Sr3(SeO3)2I2 (No. 5) was studied in r²SCAN, where its nearest neighbours (Se–O) equals 1.67 Å, its nearest neighbours (Sr–O) equals 2.49 Å and its nearest neighbours (Sr–I) equals 3.35 Å. Within r2SCAN+U+rVV10, K2NaMnCl6 (No. 87) is found to have a nearest neighbours (Mn–Cl) of 2.30 Å, a nearest neighbours (Na–Cl) of 2.69 Å and a nearest neighbours (K–Cl) of 3.21 Å. NbN (I41md) was studied in r²SCAN, where its nearest neighbours (Nb–N) equals 2.22 Å. C7H5Cl2NS (No. 14) was studied in r2SCAN+rVV10, where its nearest neighbours (H–N) equals 1.03 Å, its nearest neighbours (C–H) equals 1.08 Å, its nearest neighbours (C–C) equals 1.39 Å, its nearest neighbours (C–S) equals 1.65 Å and its nearest neighbours (C–Cl) equals 1.73 Å. Within r²SCAN, Ca3MnAl3Si2 (No. 189) is found to have a nearest neighbours (Al–Si) of 2.69 Å, a nearest neighbours (Mn–Al) of 2.78 Å and a nearest neighbours (Ca–Mn) of 2.97 Å. Sr3Co2Ga3 (C2/m) was studied in r²SCAN, where its nearest neighbours (Co–Co) equals 2.31 Å, its nearest neighbours (Co–Ga) equals 2.42 Å, its nearest neighbours (Sr–Co) equals 2.90 Å and its nearest neighbours (Sr–Ga) equals 3.30 Å. Li4Mn3Sb(PO4)4 (P1) was studied in r2SCAN+U, where its nearest neighbours (P–O) equals 1.51 Å, its nearest neighbours (Li–O) equals 1.97 Å, its nearest neighbours (Mn–O) equals 2.01 Å and its nearest neighbours (Sb–O) equals 2.05 Å. La7AgBr12 (No. 148) was studied in r2SCAN+rVV10, where its nearest neighbours (La–Br) equals 3.03 Å and its nearest neighbours (Ag–La) equals 3.04 Å.